Computed values

compound, system, theory, remark, atoms-in-molecules (AIM) charge on P in the ground state [e], "Bader charge on P in the core-hole state, including the charge of the hole [e]"
bare InP(110), "surface P atom (bonded to 3 In, and to Si of the adsorbate; 0.4 Å below the adsorbate-free surface's top heavy atom) beside reacted SiHCl3 (split into Cl2HSi (on P) and Cl (on In)), coverage 0.68 per nm²", r²SCAN on r²SCAN+rVV10 geometries, other products may be lower, -1.20, -1.13